First-principles data

HSE run on monoclinic ZrO2, (Sc_Zr + Y_Zr) complex, charge -1, spin 1/2, about C1 symmetry, nucleus: Zr with 7 O at 2.06 to 2.29 Å, 4.88 Å from the atom with the most spin (remark: this charge is never the stable one; the isotropic part is numerically unsure by about 3 MHz; the isotropic part lacks core polarization) finished: a_iso(⁹¹Zr) = -0.91 MHz
PBEsol on HSE06 geometries run on HfZrO4 (hafnium zirconium oxide) (Pc), (Si_Hf + O_i) complex, polar orthorhombic phase, Hf and Zr in alternate (001) planes, charge -1, spin 1/2, about C1 symmetry, nucleus: Zr with 8 O at 2.13 to 2.45 Å, 2.29 Å from the atom with the most spin (remark: this charge is never the stable one; the isotropic part is numerically unsure by about 3 MHz; the isotropic part lacks core polarization) finished: a_iso(⁹¹Zr) = 9.22 MHz